* dimolybdenum nitride in I41/amd, lithium-for-molybdenum substitution: r2SCAN (remark: not checked against measurements; the host's order may not be its lowest; the perfect host can distort, which makes this less sure; the ideal crystal is unstable in this method; may not be converged with the cell's size) heat of solution of lithium (references: bulk Li and bulk Mo) -1.21 eV
* AlN2Ti in I41/amd, rhenium-for-aluminum substitution, alloy with ordered site occupancies: PBEsol on r²SCAN geometries (remark: not checked against measurements) heat of solution of rhenium (references: bulk Re and bulk Al) 2.43 eV
* AlMo3 in Pm-3n, copper-for-aluminum substitution: r2SCAN (remark: not checked against measurements) heat of solution of copper (references: bulk Cu and bulk Al) 1.47 eV
* titanium monosilicide in Pnma, ruthenium-for-silicon substitution, element-rich limits at μ_i = μ_i(pure element) or where a vacancy formation energy reaches zero, other compounds neglected: PBEsol on r²SCAN geometries (remark: not checked against measurements) defect formation energy of dissolved Ru, Ti-rich chemical potentials, bulk Ru reference 0.12 eV, defect formation energy of dissolved Ru, Si-rich chemical potentials, bulk Ru reference 1.82 eV